At the r2SCAN+rVV10 level, a freestanding (111) film of cubic-phase CeO₂ (fluorite, space group Fm-3m) with a thickness of 4 cation layers (before adsorption) (remark: not checked against measurements) shows a mean cation q_Bader (cation layer 1 from the surface, two-face average) of 2.37 e and a mean cation q_Bader (cation layer 2 from the surface, two-face average) of 2.39 e. At the HSE06-D3(BJ)//r2SCAN+rVV10 level, the reaction AlCl* + F* + HCl(g) → AlCl2* + HF(g) at the added Al atom (originally bonded to 5 F) on α-AlF₃(01-12) with a single AlF₃ ad-unit (lateral cell area of 1.92 nm²) (remark: not checked against measurements; a state may be metastable) shows an energy change on ligand uptake of 0.37 eV.